Task: estimate the DFT-HSE06 result for C26H30Cu2N4O10 [P-1].
Answer: calculated band gap 4.00 eV

Q: What does DFT-HSE06 give for Ge1 Rh2 Si1 Sr1 [P4/nmm, #129]?
A: The calculated band gap is 0.00 eV.

Q: What does DFT-HSE06 give for Cl8 Li5 Ti1 [Cmmm, #65]?
A: The calculated band gap is 2.93 eV.

Q: What does DFT-HSE06 give for Cs3 I4 In1 [Cmmm, #65]?
A: The calculated band gap is 3.67 eV.

Task: estimate the DFT-HSE06 result for Cl5 I1 Tl6 [C2/m, #12].
Answer: calculated band gap 2.78 eV

Task: estimate the GW (G₀W₀@HSE06) result for O6 Sc1 V2 [Cm, #8].
Answer: calculated band gap 2.28 eV

Task: estimate the DFT-HSE06 result for Ag1 Cs2 I6 Pm1 [P-3m1, #164] (remark: 4f levels left out).
Answer: calculated band gap 3.29 eV

Task: estimate the DFT-r2SCAN result for CrRu [P63/mmc].
Answer: calculated band gap 0.00 eV

Task: estimate the DFT-r2SCAN result for Mg2(BO3)F [Pnma].
Answer: calculated band gap 5.41 eV

Q: What does DFT-HSE06 give for ordered Mg2Sn0.75Ge0.25 [Pm-3m, #221]?
A: The calculated band gap is 0.37 eV.

Task: estimate the DFT-HSE06 result for CaCl2 [P42/mnm].
Answer: calculated band gap 6.92 eV
Measurements on CaCl2 (Pnnm) find a band gap of 10.5 eV (single crystal, XPS and quantum yield).

Q: What does DFT-HSE06 give for Cs1 Np1 O6 Pb1 [Imma, #74]?
A: The calculated band gap is 2.27 eV.